low quartz (SiO2), substitutional Ga on the Si site, charge 0, spin 1/2, about C1 symmetry, nucleus: O with 1 Si at 1.60 Å and 1 Ga at 1.77 Å, 2.79 Å from the atom with the most spin
functional: PBEsol on HSE06 geometries
remark: HSE06, which gave the structure, may spread the hole too far
¹⁷O Fermi contact term: -6.33 MHz
anisotropic part b of the ¹⁷O hyperfine interaction (A∥ = a_iso + 2b): -18.4 MHz
nuclear quadrupole coupling constant of ¹⁷O: -3.86 MHz
net unpaired spin inside the atomic Voronoi polyhedron: 0.118 electrons

baddeleyite-type HfO2, substitutional Ti on the Hf site, charge -2, spin 1, about C1 symmetry, nucleus: O with 3 Hf at 2.10 to 2.18 Å and 1 Ti at 2.25 Å, 2.25 Å from the atom with the most spin
functional: r²SCAN on HSE06 geometries
remark: in a test radical the isotropic part was over 25% off the all-electron value
¹⁷O Fermi contact term: -0.07 MHz
anisotropic part b of the ¹⁷O hyperfine interaction (A∥ = a_iso + 2b): -1.03 MHz